Simulation summary

GGA-PBEsol run on CsKMgSe2 (P-4m2), at 4.5 GPa (remark: doubtful) finished: hole mass (harmonic mean over directions) = 1.101 m_e
Stillinger-Weber (force field) run on trigonal ordered CdS0.25Se0.75 (No. 156) finished: volume = 26.9 Å³ per atom
LDA run on cubic zinc indium germanide (ZnInGe) (No. 216) finished: density of states within about 0.2 eV of the Fermi level = 0.502 states/eV per atom, mean Fermi velocity = 9.462 10⁵ m/s
PET-OMAD-S (machine-learned potential) run on monoclinic Ge6SSe2Te3 (No. 5) finished: formation energy = -0.16 eV per atom
MACE-MPA-0 (machine-learned potential) run on LaYTa2O8 (P2), -1% biaxial strain in the (010) plane finished: volume = 13.3 Å³ per atom
r²SCAN run on SnSi11 (C222), +1.6% biaxial strain in the (001) plane (remark: doubtful) finished: energy relative to the unstrained cell = 5.358 meV/atom
GGA-PBE run on rhombohedral manganese cobalt silicide (Mn3CoSi4) (No. 146), -1% uniaxial strain along [0001] finished: lattice constant a = 6.375 Å, lattice constant c = 7.676 Å, density = 6.197 g/cm³, mean distance to the nearest neighbour = 2.279 Å, shortest distance from Co to its first shell of neighbours = 2.250 Å, longest distance from Co to its first shell of neighbours = 2.768 Å
PET-MAD-S 1.6 (machine-learned potential) run on Pb2CdS2Se (P3m1) finished: formation energy = -0.69 eV per atom
r²SCAN run on trigonal cesium iridium platinum fluoride (Cs4IrPtF12) (No. 164) (remark: doubtful: it includes the strain energy of another functional's geometry) finished: formation energy = -2.42 eV per atom
PET-MAD-S 1.6 (machine-learned potential) run on tetragonal Hf-Al compound HfAl (No. 123) finished: shear modulus (Hill average) = 62.15 GPa, Young's modulus (Hill average) = 157.7 GPa, elastic constant C11 = 190.5 GPa, elastic constant C12 = 64.77 GPa, elastic constant C13 = 86.28 GPa, elastic constant C33 = 165.7 GPa
PET-OMAD-S (machine-learned potential) run on In4S5Se (C2) finished: lowest optical phonon at the zone centre (negative if imaginary) = 56.03 cm⁻¹
GGA-PBE run on monoclinic ordered In0.25Ga0.5Al0.25As (No. 6), on the lattice of InGa2AlP4 finished: mean distance to the nearest neighbour = 2.406 Å, mean distance from the As site to its 4 nearest neighbours = 2.434 Å